With B3LYP-D4/C-PCM with no outer waters, we obtain for [Ce(NO3)(H2O)8]³⁺(aq) (tricapped trigonal prismatic, singlet, ligand bound by 1 O; ligand, in any protonation state: nitrate) a bond length from Ce to the ligand's O of 2.364 Å, a shortest bond length from Ce to water of 2.420 Å and a longest bond length from Ce to water of 2.485 Å.